MnIr2 (I4/mmm) was studied in r2SCAN+rVV10, where its D_calc equals 17.79 g cm⁻³, its energy above the lowest-energy combination of other phases equals 49 meV/atom, its E_coh equals 6.45 eV atom⁻¹ and its density of states at the Fermi level equals 0.66 per eV per atom.